According to r²SCAN+rVV10, Al2 Se4 Te1(110) (space group #87) (top layer a half layer of Te, then Se, from the bulk band edges) has an EA of 3.66 eV.